According to DFT (LDA), Zr-alloyed BaTiO$_3$ perovskite with 7 Zr on the Ti sublattice per 8 formula units (1 SQS cell, stress = 0) (remark: not checked against measurements) has a total energy relative to the perovskite end members (0.125 BaTiO$_3$ + 0.875 BaZrO$_3$) of 30.4 meV per formula unit.